B2 AlCo (Pm-3m, #221) | SCAN (remark: doubtful: the average over energy may be far from the value at the Fermi level itself, and can even change the other way) | N(E) within ~0.2 eV of E_F 0.409 states/eV per atom
hexagonal In2GaAlO6 (P-6m2, #187), +1% biaxial strain in the (0001) plane | PBEsol | mean atomic volume 11.6 Å3/atom
γ′-Fe4C (Pm-3m), spins alternating (111) planes | PBE | maximum spin magnetic moment on a single atom 2.962 μB | energy relative to the ferromagnetically initialized state 114.4 meV per Fe atom
monoclinic Li2NiZrO4 (C2/m, #12), -1.6% uniaxial strain along [010] | PW91 | computed bandgap 1.25 eV
orthorhombic SnSi3Ge4 (Amm2, #38), +1.2% biaxial strain in the (010) plane | MACE-MPA-0 (machine-learned potential) | strain energy 2.462 meV per atom | mean in-plane stress σ_∥ (positive = tensile) 1.379 GPa
orthorhombic W3Ag2 (Fmmm, #69), +2.4% biaxial strain in the (100) plane | PBEsol | N(E) within ~0.2 eV of E_F 0.543 states/eV per atom | strain energy 13.33 meV per atom | mean in-plane stress σ_∥ (positive = tensile) 5.596 GPa
TiTaRu2 (P4/mmm) | SCAN | N(E) within ~0.2 eV of E_F 0.725 states/eV per atom | average v_F 3.200 10⁵ m/s
tetragonal CoAu3AgCd3 (P4mm, #99), -0.8% uniaxial strain along [001] | PET-OMat-S (machine-learned potential) | mean atomic volume 18.1 Å3/atom
tetragonal BaIn4Sn3 (P4/mmm, #123) | LDA | N(E) within ~0.2 eV of E_F 0.478 states/eV per atom
CdFeCoO4 (Imma) | PBE+U | mean atomic volume 11.5 Å3/atom
trigonal Co3Ni4Ge4 (P3m1, #156) | PET-OMat-S (machine-learned potential) | min. optical phonon freq. at Γ (imag. as negative) 54.36 cm^-1
monoclinic CoZnSe2 (Cm, #8) | LDA | computed bandgap 0.00 eV